First-principles data

## Ga2TeSe [P3m1], -0.8% biaxial strain in the (0001) plane
MACE-MPA-0+D3(BJ) (machine-learned potential) results
remark: without LO-TO splitting
highest optical phonon frequency at Γ: 275 1/cm